DFT results

Q: What does PET-OMAD-S (machine-learned potential) give for CaMg2Y3 (P4/mmm) (remark: without LO-TO splitting)?
A: The highest optical phonon frequency at Γ is 235 cm^-1.

Task: estimate the DFT (PBEsol) result for a substitutional ruthenium impurity at the zinc site (Ru$_\text{Zn}$) in Zn$_{2}$SiO$_{4}$ phase II (1/16 substitution) (remark: doubtful: two programs disagree under PBEsol).
Answer: maximum spin magnetic moment on a single atom 1.278 Bohr magnetons

Q: What does PET-OMat-S (machine-learned potential) give for a substitutional niobium impurity at the tungsten site (Nb$_\text{W}$) in cubic WN$_{2}$ (Fd-3m, cubic) (1/8 substitution)?
A: The energy of substitution is 0.18 eV.

Q: What does DFT (r2SCAN) give for tetragonal BaPt$_{4}$Si$_{4}$ (I4/m, tetragonal)?
A: The average volume per atom is 18.5 Å^3/atom.

Task: estimate the DFT (LDA) result for cubic Ti$_{6}$PdSb (Pm-3, cubic).
Answer: average volume per atom 15.8 Å^3/atom

Task: estimate the SevenNet-l3i5 (machine-learned potential) result for monoclinic Ag$_{2}$Cu$_{3}$AuI$_{8}$ (C2, monoclinic).
Answer: bulk modulus 7 GPa

Q: What does PET-OMAD-S (machine-learned potential) give for hexagonal Y$_{3}$CuAl$_{3}$Si$_{2}$ (P-62m, hexagonal)?
A: The average volume per atom is 18.6 Å^3/atom.

Task: estimate the DFT (r2SCAN) result for the tetragonal Sr$_{2}$IrN$_{2}$ (001) surface (I4/mmm, tetragonal) (18.6-Å-thick slab).
Answer: DOS near E$_{F}$ (about ±0.2 eV) 0.715 states/eV per atom

Task: estimate the DFT (PBEsol) result for a substitutional gold impurity at the germanium site (Au$_\text{Ge}$) in a sheet of GeGaSbSe (1/9 substitution) (remark: doubtful).
Answer: WF 4.82 eV

Q: What does LAK give for a neutral chromium-site vacancy (v$_\text{Cr}$) (next to 8 Cr) in orthorhombic VCr$_{5}$ (Cmmm, orthorhombic) (periodic cell with 24 atoms)?
A: The DOS near E$_{F}$ (about ±0.4 eV) is 0.682 states/eV per atom.

Task: estimate the HISS+SOC result for a film, in (001) orientation, of RhNbO$_{4}$ (roughly 13 angstroms thick, using the ordered phase's crystallographic axes).
Answer: ionisation energy 7.67 eV

Task: estimate the hybrid DFT (HSE06) result for a substitutional antimony impurity at the tin site (Sb$_\text{Sn}$) in tetragonal Rh$_{3}$BSn (I4/mcm, tetragonal) (1/6 substitution).
Answer: energy of substitution 0.36 eV

Q: What does rSCAN give for a two-dimensional structure of orthorhombic PbSnTe$_{2}$ (Amm2, orthorhombic) (1L nanosheet)?
A: The directionally averaged hole effective mass (harmonic mean) is 0.094 mₑ.

Q: What does optPBE-vdW give for Hf2TiS4Se2 (C2/m) (remark: doubtful: the gap is so narrow that the bands may be inverted)?
A: The average electron effective mass is 0.47 mₑ.

Q: What does r²SCAN+D3(BJ)-ATM give for the orthorhombic LiCNS (010) surface (Pnma, orthorhombic) (7.3-Å-thick slab) (remark: doubtful: the cells may differ in a second way, such as a distortion that only some of them made, so their differences needn't come from the stated change)?
A: The electron affinity is 1.92 eV.

Q: What does DFT (r2SCAN) give for a neutral Ga-on-Hf antisite in HfMn4Ga (F-43m) (24-atom cell)?
A: The average outward displacement of the defect's nearest neighbors is -0.036 Å and the maximum host-atom displacement Δr$_{max}$ is 0.072 Å.